Simulation summary

Calculations on Ta2Y (Fd-3m, #227) with PBE yield a formation energy per atom of 0.27 eV per atom. With r2SCAN+rVV10, we obtain for KCdSb (P4/nmm) a formation energy per atom of -0.51 eV per atom. Calculations on O2Si (I-43m, #217) with PBE yield a formation energy per atom of -2.78 eV per atom. As measured, O2Si (alpha quartz, P3121) has a formation enthalpy of -910.94 kJ/mol. Calculations on Cs2SiTe3 (C2/m, #12) with r2SCAN yield a formation energy per atom of -0.86 eV per atom. Calculations on LiBeF3 (Ibam) with HSE06 yield a formation energy per atom of -3.30 eV per atom. Measurements on LiBeF3 (phase not stated) find a formation enthalpy of -394.8 kcal/mol (298 K). With r2SCAN, we obtain for CeNb5O14 (P21/m, #11) a formation energy per atom of -2.99 eV per atom. Calculations on KRu2Ge2 (Fddd) with r2SCAN yield a formation energy per atom of -0.14 eV per atom. Calculations on CrCu2FeO4 (P2/m, #10) with r2SCAN+U yield a formation energy per atom of -1.50 eV per atom. With r2SCAN+U, we obtain for Sr2CrTcO6 (C2/m) a formation energy per atom of -2.63 eV per atom. With HSEsol, we obtain for BaMgOTe (P63mc, #186) a formation energy per atom of -2.08 eV per atom. Calculations on Co2KSb2 (I4/mmm, #139) with PBEsol yield a formation energy per atom of -0.13 eV per atom. Calculations on Al2CsI7 (Fdd2, #43) with PBE yield a formation energy per atom of -0.90 eV per atom.